| Crystal | Case | Functional | Remark | Result |
|---|---|---|---|---|
| 2H-MoS<sub>2</sub> | Fe interstitial defect | DFT-HSE06 | - | nearest-neighbor Fe-S distance (charge state +2) 2.44 Å; nearest-neighbor Fe-S distance (charge state +1) 2.17 Å; nearest-neighbor Fe-S distance (charge state 0) 2.17 Å |
| Fe substitution at W paired with a neighbouring H adatom, free-standing 2D 2H-WS<sub>2</sub> | - | DFT-HSE06 | such sites, shapes and spins missed their lab check | Fe–S bond length to the nearest neighbor (q = +1) 2.32 Å; Bader (QTAIM) charge of the Fe atom, q = +1 1.06 e; H–S bond length to the nearest neighbor (q = +1) 1.35 Å; out-of-plane height of H above the monolayer's outer atomic plane in the +1 charge state 1.15 Å; Bader (QTAIM) charge of the H atom, q = +1 0.06 e; total spin magnetization for charge state 0 3 μB |